| crystal | case | functional | remark | average transverse effective charge Z*_T of Y [e] | average transverse effective charge Z*_T of Zr [e] | average transverse effective charge Z*_T of O [e] |
|---|---|---|---|---|---|---|
| tetragonal (P42/nmc) phase of ZrO2 doped with Y on 12.5% of cation sites, with 3.12% of the O sites vacant for charge compensation | 0% biaxial strain relative to the polar phase's (001) plane, lowest-energy orientation for this phase, one Zr28Y4O62 SQS cell | r²SCAN+rVV10 | the tetragonal cell is distorted, and is tetragonal only on average | 3.97 | 5.36 | -2.67 |